compound	symmetry	theory	remark	mixing enthalpy with respect to Pa-3 PdSe$_{2}$ and Pa-3 PdS$_{2}$ [meV per atom]
ordered PdSe$_{1.25}$S$_{0.75}$	R3, #146	DFT (r2SCAN)	doubtful: the cell and its end members may not have kept one structure	20.07